Simulation summary

* Sr3Ga3N5 (C2/c): DFT (r2SCAN) incompressibility 92 GPa